Calculated properties

Si–N bond cleavage by aqueous HF₂⁻ in the silicon nitride cluster model SiF₃-NHSiH₃ (plus 4 explicit H2O, etchant conc. 1 M, proceeding associatively) was studied in r²SCAN-D4/SMD//B3LYP-D4 (remark: this method missed its lab check), where its G_rel of the reactant complex (RC) at 25 °C, with the infinitely separated reactants set to zero equals 25.0 kJ mol⁻¹, its Gibbs energy change from the separated reactants to the first intermediate (adduct) at 25 °C equals -23.6 kJ mol⁻¹, its relative Gibbs energy of the adduct INT2 (25 °C, separated reactants as zero) equals -10.8 kJ mol⁻¹, its Gibbs energy ΔG at 25 °C of the third intermediate (an adduct) referenced to infinitely separated reactants equals -59.4 kJ mol⁻¹, its free energy of the fourth transition state (Si–N bond breaking with hydrogen transfer) with respect to the isolated reactants at 25 °C equals -31.6 kJ mol⁻¹ and its Gibbs energy ΔG of the post-reactive complex relative to the reactants at infinite separation (25 °C) equals -76.0 kJ mol⁻¹.
CH2CHCCH2 adsorbed on Rh(211) precovered with 5.6 O per nm² (1.07 nm² cell) was studied in r²SCAN+rVV10//rev-vdW-DF2 (remark: the same calculation in rev-vdW-DF2 missed its lab check on clean surfaces; the layer rearranges into a higher form than its reference, and a lower one may exist; the search may have missed a lower arrangement of the layer; the slab's lower magnetic state isn't used), where its energy of formation from CH₄(g) and H₂(g) equals 3.80 eV and its change in adsorbate binding energy from the clean surface (positive = weakened, negative = strengthened) equals 0.62 eV.
Ti-substituted Pbca Hf₀.₇₅Zr₀.₂₅O₂ (antipolar orthorhombic), Ti/(all cations) = 3.12% (zero stress, one Hf₂₃Zr₈TiO₆₄ special quasirandom structure (SQS)) was studied in r2SCAN (remark: not checked against measurements), where its calculated VBM–CBM gap (counting any defect levels) equals 3.4 eV.
Within PBE0-D3(BJ)//ωB97X-D3(BJ), the gas-phase ligand exchange Ti(N(CH3)2)3Cp + Si2H6 → TiH(N(CH3)2)2Cp + CH3N(CH3)SiH2SiH3 (remark: not checked against measurements) is found to have a 298 K activation enthalpy for the singlet channel measured from the separated-reactant asymptote of 45.4 kJ mol⁻¹.
Within r²SCAN ΔSCF on r²SCAN+rVV10 geometries, a surface C atom (bonded to 3 H, and to Cl of the adsorbate; 0.4 Å above the adsorbate-free surface's top heavy atom) beside reacted SiCl4 (split into Cl3Si (on O) and CH3Cl (with CH3 from the slab, with no bond to the surface)) on α-cristobalite SiO2(101) with 4.9 OCH3 per nm² (coverage 0.61 per nm²) (remark: its lab check passed, but had no case like this; other products may be lower) is found to have a C 1s binding energy (referenced to the vacuum level of the adsorbate-free surface, calibrated to one measured line) of 290.58 eV.
A pair made of a B substitutional and a N substitutional in diamond cubic Si in #227 (N↑ − N↓ equivalent to 0 μB at q = 0 and 1 μB at q = -1) was studied in HISS (remark: such barriers missed their lab check, and real ones can be far lower), where its classical electron trapping barrier from configuration-coordinate potential energy curves, defect charge 0 before capture equals 0.07 eV and its Marcus barrier for electron capture in charge state 0 equals 0.04 eV.
Within r2SCAN, an As vacancy near the interface of Al₂O₃ on As-terminated In₀.₅Ga₀.₅As(001) (1.1 Å inside the In₀.₅Ga₀.₅As from interface 1, where its top As-terminated (001) surface meets Al₂O₃) (remark: one site in one model; shallow levels aren't counted) is found to have a defect charge q stable over the whole In₀.₅Ga₀.₅As bandgap of 1 e.
Within r²SCAN molecular dynamics, the recoil ejection of Cl from the surface of AlN(0001), with NH2 on three in four of the top Al atoms and NH3 on the rest, then modified (NH2 replaced by Cl: 1.0 per nm²) (kick along the outward normal to the Cl atom, which has 1 Cl-Al bond to the surface and lies 0.22 Å below the highest atom, 1.00 nm² cell at 0 K, one trajectory after a recoil of 6.736 eV) is found to have a Cl kinetic energy perpendicular to the surface at 68.78 fs of 3.38 eV.
Within HSE06, a Ga vacancy near the interface of Al2O3 on Ga-terminated GaAs(001) (6.1 Å into the GaAs from interface 1, the upper cation-terminated (001) face of GaAs against Al2O3, at a site bonded to 4 As) (remark: one site in one model; not converged with the cell's size; this method missed its lab check) is found to have an ε(-2/-3) − E_VBM, GaAs of 0.69 eV, an E_C − E_t (-2/-3, GaAs) of 0.56 eV, an ε(-2/-3) − E_VBM, a-Al₂O₃ of 3.43 eV and an E_CBM(a-Al₂O₃) − ε(-2/-3) of 2.01 eV.
Within ωB97M-V/SMD//B3LYP-D4, breaking of the Si-Si bond in the anionic cluster SiF₃-SiH₂BH₃⁻ by OH⁻ in water (B-doped silicon modelled as a cluster) (plus 3 explicit H2O, etchant conc. 1 M, proceeding associatively) (remark: this method missed its lab check; no saddle was found, so a constrained structure stands in for it; continuum solvation is poor at so high a charge) is found to have a TS1 electronic energy relative to infinitely separated reactants (Si-O bond forming, H transferring) of -25.9 kJ mol⁻¹.
A pair made of a Ge atom occupying a Zr lattice site and a Si atom occupying a Zr lattice site in monoclinic ZrO₂ in #14 (ground-state configuration in each charge state) was studied in r2SCAN (remark: the supercell may bias an open shell's anisotropy; not checked against measurements), where its dE_f/dε_∥ ((001) biaxial strain, tension positive, charge state +1, E_F = E_VBM) equals 198 meV/% and its dE_f/dε (uniaxial stress ∥ [100], tensile ε > 0, q = +1, E_F = E_VBM) equals 26 meV/%.
gaseous Ta(iPr)Cl4 (name: tetrachloro(isopropyl)tantalum) was studied in G0W0@ωB97X-D3(BJ)//ωB97X-D3(BJ) (remark: not checked against measurements), where its E_B of occupied level 13 (numbered from the HOMO, degenerate levels grouped) equals 14.6 eV, its E_B of occupied level 14 (numbered from the HOMO, degenerate levels grouped) equals 15.6 eV, its E_B of occupied level 15 (numbered from the HOMO, degenerate levels grouped) equals 16.1 eV, its E_B of occupied level 16 (numbered from the HOMO, degenerate levels grouped) equals 19.6 eV, its E_B of occupied level 17 (numbered from the HOMO, degenerate levels grouped) equals 22.8 eV and its E_B of occupied level 18 (numbered from the HOMO, degenerate levels grouped) equals 24.5 eV.
A Mg atom occupying a Hf lattice site in monoclinic HfO₂ (orientation-averaged, 1E20 defects/cm3, defect charge +1 e, 1 unpaired e⁻, free-carrier scattering not included) was studied in PBEsol (partly with r²SCAN force constants) + T-matrix and Boltzmann transport (remark: the same calculation in r2SCAN missed its lab check on dopants that give free carriers; leaves out scattering by the defect's spin or reorientation; the host's anharmonic force constants fit less well than usual; rough, as a distortion around the defect is nearly unstable), where its LTC at 300 K with the defect modelled solely by its mass difference ΔM equals 12.3 W/m·K.
Within RPBE, diffusive transport of phosphorus along the Σ3[11̄0](112) symmetric tilt GB in molybdenum (bcc) (remark: the same calculation in r2SCAN missed its lab check) is found to have a diffusion activation energy along [11̄0], including any defect formation of 2.95 eV, a diffusion activation energy along [111̄], including any defect formation of 3.18 eV, an activation energy in the easiest direction minus the bulk value of -0.66 eV and an E_a,gb(min) − E_a,bulk + ΔE_seg of -1.10 eV.
MgCp2 adsorbed on amorphous Al2O3 with 7.2 F per nm² (associative (non-dissociative) adsorption at 0.90 nm⁻²) was studied in HSE06-D3//r²SCAN+rVV10 (remark: not checked against measurements; partly dissociated, with a bond stretched by over 18%; one small patch, and a learned potential made the glass; the surface is metastable, as it has a lower form; a bond of the surface opens), where its ΔE_ads (negative means binding) equals -1.90 eV.
A pair made of a F interstitial defect and a F interstitial defect in wurtzite GaN in #186 (Cs-symmetric defect, net charge -2) was studied in PBEsol at r²SCAN's lattice, where its minimum F-Ga bond distance at the defect in the 72-site cell with one k-point equals 1.927 angstrom and its bond length r(F–Ga) (2nd shortest at the defect centre, 72-site simulation cell, one k-point) equals 1.935 angstrom.
Within LAK on r²SCAN geometries, an In atom (bonded to 6 O at 2.14 to 2.20 Å) in amorphous phase of In-Ga-Zn-O with 2:1:2 cation stoichiometry (no defects, quench #5) (remark: such values missed their lab check, which had only other elements; a learned potential made the glass) is found to have a C_Q (e²qQ/h) of ¹¹⁵In of 28 MHz.
Within DD-PBE0 on HSE06 geometries, an Ir atom occupying a Si lattice site in beta-Si₃N₄ (charge -2, spin 1/2, about C1 symmetry, nucleus: Si with 4 N at 1.66 to 1.78 Å, 2.78 Å from the atom with the most spin) (remark: the ground state is unsure) is found to have a Voronoi spin population of the atom of 0.032 electrons.
A Ga atom (bonded to 5 O; 3.10 Å from the defect) at interstitial H (charge +1; as a hydroxyl; nearest metals Ga at 2.3 Å, In at 2.7 Å, Ga at 3.1 Å, In at 3.3 Å and Ga at 3.3 Å) in a-InGaO (In:Ga = 1:2) was studied in HSE06 on r²SCAN geometries (remark: such values missed their lab check; a learned potential made the glass), where its quadrupole interaction constant C_Q of the ⁷¹Ga nucleus equals -22.4 MHz.
Within HSE06 at r²SCAN's lattice, As on C's site next to interstitial C in C in Fd-3m (charge +2, C1 but nearly Cs symmetry, local vibrational mode: the 3rd highest of 3 found about its light atoms, mostly of atoms other than the defect's C) is found to have a harmonic frequency of 1469 cm⁻¹.
Within r²SCAN+rVV10, an unsupported 6-cation-layer HfO₂ (101) slab cleaved from the tetragonal P42/nmc phase (indexed on a 3.6 × 3.6 × 5.2 Å cell, 1×2 cell, bare, 2 Y for Hf and 1 O vacancy per 89 Å² cell, dopants in the second cation layer) (remark: not checked against measurements; the doped film is only metastable) is found to have a mean Δ bond vector, doped vs undoped, in cation layer 1 from the dopant-side face of 0.43 angstrom, a mean Δ bond vector, doped vs undoped, in cation layer 2 from the dopant-side face of 0.28 angstrom, a mean Δ bond vector, doped vs undoped, in cation layer 3 from the dopant-side face of 0.09 angstrom, a mean Δ bond vector, doped vs undoped, in cation layer 4 from the dopant-side face of 0.04 angstrom, a mean Δ bond vector, doped vs undoped, in cation layer 5 from the dopant-side face of 0.02 angstrom and a mean Δ bond vector, doped vs undoped, in cation layer 6 from the dopant-side face of 0.02 angstrom.
HCl-mediated aqueous cleavage of the Hf-O bond, doped/mixed HfO₂ cluster model Hf(OH)₃-OTi(OH)₃ (3 additional explicit water molecules, 1 M preassociated etchant, incoming ligand binds to the metal first) was studied in ωB97M-V/SMD//B3LYP-D4 (remark: this method missed its lab check; the metal has fewer neighbors than in many solids, so may react far more easily than its film; the metal may hold too few waters; ωB97M-V's barriers on metals are below measured ones; forms with a further bridge, which can be much lower, were left out), where its electronic part (gas phase) of the Gibbs activation barrier at 25 °C equals 38.2 kJ mol⁻¹, its implicit solvation term in ΔG‡ (25 °C) equals 18.9 kJ mol⁻¹, its zero-point energy contribution to the Gibbs free energy of activation at 25 °C equals 1.0 kJ mol⁻¹, its finite-temperature enthalpy correction to the Gibbs free energy barrier (without ZPVE) at 25 °C equals -4.3 kJ mol⁻¹ and its ΔG‡ − ΔH‡ at 25 °C (entropic term, −TΔS‡) equals 10.9 kJ mol⁻¹.
Within rev-vdW-DF2 on r²SCAN+rVV10 geometries, the reaction Al-O + H2O → Al-OH + H-O of one molecule with one Al-O bond in a-LaAlO₃ (at one 1.76 Å bond picked for a low transition state and for a low product, with the attacked Al bonded to 4 O, and the leaving O to 2 Al and 1 La at angles of 95° and 121° to the bond) (remark: barely checked against measurements; a learned potential made the glass; other bonds change too; probably about 0.2 eV too low, to judge by coupled cluster on molecules; the search is unsure in glasses with a metal; includes the molecule's move from another atom, where it may react more easily; next to no barrier is left with zero-point energy; the attacked bond doesn't fully break) is found to have an activation energy relative to the molecule's lowest-energy state next to the bond of 0.04 eV.
Within r²SCAN+rVV10, C2H5SH adsorbed on bare Nb(110) (associative (non-dissociative) adsorption at 0.81 nm⁻²) (remark: this method missed its lab check; at best metastable, as a reacted form is lower in r2SCAN+rVV10) is found to have a ΔE_ads (negative means binding) of -1.81 eV.